DFT results

At the transition-state theory on HSE06-D3(BJ)//r2SCAN+rVV10 level, the reaction [C3H4F3S]* + Hf(NMe2)4 → NMe2* + [C3H4F3S]Hf(NMe2)3 (Hf(NMe2)4 = tetrakis(dimethylamido)hafnium) at a full inhibitor layer of CF3C2H4SH (bound by CF3C2H4SH + OH* → C3H4SF3* + H2O; 3.3 per nm²) on amorphous HfO2 with 6.7 OH per 100 Å² of surface (1.19 nm² slab cell, gas phase at 10 Pa) (remark: not checked against measurements; from a constrained structure, not a true saddle; one patch of a glass that a learned potential made; with estimated vibrations) shows a log10 of the first-order rate constant for reaction of the adsorbed species, in s⁻¹, at 250 °C of -11.7. At the transition-state theory on ωB97M-V//r2SCAN+rVV10 level, the reaction O-H* + Ru(EtCp)(NC4H4) → O-Ru(NC4H4)* + EtCpH (Ru(EtCp)(NC4H4) = (ethylcyclopentadienyl)(pyrrolyl)ruthenium) on methyl-terminated amorphous SiO2 with residual OH (2.8 Si-CH3 and 1.4 OH per nm²), a model of SiOCH (1.45 nm² slab cell, gas phase at 10 Pa) (remark: r2SCAN+rVV10 missed its lab check on sticking probabilities; a lower path may exist; one patch of a glass that a learned potential made; the slab may have a lower form) shows a log10 of the first-order rate constant for reaction of the adsorbed species, in s⁻¹, at 250 °C of -11.9. At the transition-state theory on rev-vdW-DF2//r2SCAN+rVV10 level, the reaction Mo(CO)6 → Mo(CO)5* + CO* at a full inhibitor layer of hexafluoroacetylacetone (enol) (bound by Hhfac → C5HO2F6* + ½ H2; 2.8 per nm²) on bare TiN(100) (1.78 nm² cell, gas at 10 Pa) (remark: not checked against measurements; from a constrained structure, not a true saddle; its electronic state is in doubt; with estimated vibrations) shows a log10 of the first-order rate constant for reaction of the adsorbed species, in s⁻¹, at 250 °C of -39.5. At the transition-state theory on optB88-vdW//r2SCAN+rVV10 level, the reaction [C8H17S]* + MoCl5 → Cl* + [C8H17S]MoCl4* at a full inhibitor layer of 1-octanethiol (bound by OctSH → C8H17S* + ½ H2; 6.1 per nm²), less one molecule per cell, on bare tungsten(110) (1.48 nm² slab cell, gas phase at 10 Pa) (remark: not checked against measurements; from a constrained structure, not a true saddle; the adsorbed precursor is ionized, so this holds only at about one per cell; the top may be a constrained point on the way into the layer; with estimated vibrations) shows a log10 of the first-order rate constant for reaction of the adsorbed species, in s⁻¹, at 400 °C of 5.9. According to transition-state theory on rev-vdW-DF2//r2SCAN+rVV10, the reaction [C5H14NSi]* + Ru(EtCp)2 → EtCp* + [C5H14NSi]Ru(EtCp)* (Ru(EtCp)2 = bis(ethylcyclopentadienyl)ruthenium) at a full inhibitor layer of (dimethylamino)trimethylsilane (bound by SiMe3(NMe2) → SiC5H14N* + ½ H2; 1.9 per nm²) on bare ruthenium(0001) (1.57 nm² slab cell, gas phase at 10 Pa) (remark: not checked against measurements; from a constrained structure, not a true saddle; with estimated vibrations) has a log10 of the first-order rate constant for reaction of the adsorbed species, in s⁻¹, at 250 °C of -33.4. According to transition-state theory on rev-vdW-DF2//r2SCAN+rVV10, the reaction Hf(OiPr)4 → C12H27HfO4* + H* (by C-H scission; Hf(OiPr)4 = tetraisopropoxohafnium) at a full inhibitor layer of butanethiol (bound by BuSH → C4H9S* + ½ H2; 6.1 per nm²), less one molecule per cell, on bare copper(111) (1.48 nm² slab cell, gas phase at 10 Pa) (remark: not checked against measurements; an unconfirmed saddle; with estimated vibrations) has a log10 of the first-order rate constant for reaction of the adsorbed species, in s⁻¹, at 250 °C of -4.5 and a log10 of the probability of reaction per gas-surface collision at 250 °C of -18.1.